{"compound": "reaction CH3NH* → CH3* + NH* on Si/Ti-terminated C54-TiSi2(131) (axes a < b < c)", "method": "rev-vdW-DF2", "length of the breaking C-N bond in the transition state [angstrom]": 1.89, "magnitude of the imaginary frequency at the transition state in the rigid-slab approximation [1/cm]": 592, "net charge on the adsorbate at the saddle point (Bader partitioning) [e]": -1.05, "ZPE correction to the forward barrier [eV]": -0.14}